We ran PBE on elpasolite K2LiScF6 (space group Fm-3m) (at 6 GPa) and found that its Poisson's ratio (Hill average) is 0.297, its longitudinal speed of sound in a polycrystal is 6.121 km/s, its transverse speed of sound in a polycrystal is 3.289 km/s and its elastic Debye temperature is 468.0 K.
When PtCo2Fe3 (space group P-3m1) is calculated with PBEsol, the formation energy is -0.01 eV per atom.
When PtPd (space group P4/mmm) (in the unit cell of NiPt) is calculated with PBEsol, the calculated band gap is 0.00 eV.
We ran rVV10 on ZrSi3C2Ge2 (space group P3m1) and found that its density is 4.574 g/cm³, its mean distance to the nearest neighbour is 2.137 Å, its lattice constant a is 3.244 Å, its lattice constant c is 13.73 Å and its mean distance from the Zr site to its first shell of neighbours is 2.284 Å.